DFT results

Sc$_{4}$Al$_{3}$ (space group P6/mmm) was studied in HSE06 (remark: without LO-TO splitting), where its maximum zone-center phonon frequency (no LO-TO splitting) equals 381 cm^-1.

Ge3Sn5 (space group R3m) was studied in MACE-MPA-0 (machine-learned potential) (remark: without LO-TO splitting), where its maximum zone-center phonon frequency (no LO-TO splitting) equals 204 cm^-1.

YbIn2Sb2 (space group P-3m1) was studied in HSE06 (remark: without LO-TO splitting), where its maximum zone-center phonon frequency (no LO-TO splitting) equals 132 cm^-1.

SrPdSb (space group P$\bar{6}$m2) (uniaxial ε_[1$\bar{1}$00] = +3%, ε$_{⊥}$ = 0) was studied in HSE06 (remark: without LO-TO splitting), where its maximum zone-center phonon frequency (no LO-TO splitting) equals 179 cm^-1.

rutile vanadium(IV) oxide (space group P4$_{2}$/mnm) (at a pressure of 2.5 GPa) was studied in HSE12s (remark: without LO-TO splitting), where its maximum zone-center phonon frequency (no LO-TO splitting) equals 858 cm^-1. In the lab, VO2 (low-temperature phase, P21/c) at ambient pressure shows a highest zone-centre phonon of 710 cm⁻¹ (infrared-active, E perpendicular to a_m, infrared spectroscopy).

Within PBEsol, HfOsIrAl (space group F-43m) (remark: without LO-TO splitting) is found to have a maximum zone-center phonon frequency (no LO-TO splitting) of 283 cm^-1.

Within HSE06+D3, elemental fluorine (space group R$\bar{3}$m) (at a pressure of 1 GPa) (remark: without LO-TO splitting) is found to have a maximum zone-center phonon frequency (no LO-TO splitting) of 1104 cm^-1.

Within MACE-MPA-0+D3(BJ) (machine-learned potential), bismuthinite (bismuth sulphide) (biaxial ε$_{∥}$ = +1.5%, (100) plane) (remark: without LO-TO splitting) is found to have a maximum zone-center phonon frequency (no LO-TO splitting) of 297 cm^-1.

Nb2IrPt5 (space group I4/mmm) (-3% uniaxial strain along [100]) was studied in PBEsol (remark: without LO-TO splitting), where its maximum zone-center phonon frequency (no LO-TO splitting) equals 197 cm^-1.

Within PET-OMat-S (machine-learned potential), Zr2HfGa5 (space group I4mm) (remark: without LO-TO splitting) is found to have a maximum zone-center phonon frequency (no LO-TO splitting) of 241 cm^-1.

LaZn$_{2}$AlGe (space group Imm2) was studied in PET-MAD-S 1.6 (machine-learned potential) (remark: without LO-TO splitting), where its maximum zone-center phonon frequency (no LO-TO splitting) equals 266 cm^-1.

Within SevenNet-l3i5 (machine-learned potential), TaSi$_{2}$C$_{3}$ (space group I$\bar{4}$m2) (remark: without LO-TO splitting) is found to have a maximum zone-center phonon frequency (no LO-TO splitting) of 749 cm^-1.

Cd2OS (space group P3m1) was studied in PBEsol+D3(BJ) (remark: without LO-TO splitting), where its maximum zone-center phonon frequency (no LO-TO splitting) equals 429 cm^-1.

Within HSE06, Ba$_{3}$OS$_{2}$ (space group P$\bar{3}$m1) (uniaxial strain ε = +0.8% along [1$\bar{1}$00]) (remark: without LO-TO splitting) is found to have a maximum zone-center phonon frequency (no LO-TO splitting) of 302 cm^-1.

Within SevenNet-l3i5 (machine-learned potential), La$_{2}$Si (space group Cmcm) (remark: doubtful: it relaxed to a cell whose proportions differ from the given one's by over 8%; without LO-TO splitting) is found to have a maximum zone-center phonon frequency (no LO-TO splitting) of 252 cm^-1.

Within PET-OMat-S (machine-learned potential), Ta4CN3 (space group Cmm2) (remark: without LO-TO splitting) is found to have a maximum zone-center phonon frequency (no LO-TO splitting) of 664 cm^-1.

Within rVV10, SnMo$_{2}$S$_{5}$Se (space group Cm) ((001) plane strained biaxially by -3%, remaining dimensions unchanged) (remark: without LO-TO splitting) is found to have a maximum zone-center phonon frequency (no LO-TO splitting) of 436 cm^-1.

Within r2SCAN, Ba$_{2}$RhTaO$_{6}$ (space group Fm$\bar{3}$m) (remark: without LO-TO splitting) is found to have a maximum zone-center phonon frequency (no LO-TO splitting) of 803 cm^-1.

Within PET-OMAD-S+D3(BJ) (machine-learned potential), SrO4Br2 (space group Ccce) (on the lattice of SrO4Cl2) (remark: without LO-TO splitting) is found to have a maximum zone-center phonon frequency (no LO-TO splitting) of 756 cm^-1.

NiBi$_{2}$ (space group C2/m) (uniaxial ε_[001] = +2.4%, ε$_{⊥}$ = 0) was studied in PBEsol (remark: without LO-TO splitting), where its maximum zone-center phonon frequency (no LO-TO splitting) equals 215 cm^-1.

Lu3RhNi2 (space group P4/mmm) (on the lattice of Sc3RhNi2) was studied in HSE12s (remark: without LO-TO splitting), where its maximum zone-center phonon frequency (no LO-TO splitting) equals 184 cm^-1.

Within LDA, GaAsS₄ (space group I-4) (remark: doubtful: it relaxed to a cell whose proportions differ from the given one's by over 8%; without LO-TO splitting) is found to have a maximum zone-center phonon frequency (no LO-TO splitting) of 400 cm^-1.

Within SOGGA, Cd$_{2}$OTe (space group Pnma) (remark: without LO-TO splitting) is found to have a maximum zone-center phonon frequency (no LO-TO splitting) of 459 cm^-1.

Al$_{2}$Se$_{5}$ (space group C2/m) (uniaxial strain ε = -2% along [010]) was studied in rVV10 (remark: without LO-TO splitting), where its maximum zone-center phonon frequency (no LO-TO splitting) equals 430 cm^-1.